DFT results

Experimentally, unstrained SnTe (NaCl type, Fm-3m) has a band gap of 0.18 eV (at L). With GGA-PBEsol, we obtain for rock-salt SnTe (Fm-3m) (under uniaxial strain of +0.8% in the [110] direction) a calculated energy gap of 0.00 eV. With GGA-PBE, we obtain for Fe2PtMn9 (P4/mmm) a density of states N(E) averaged over approximately EF ± 0.4 eV of 1.409 states/eV per atom.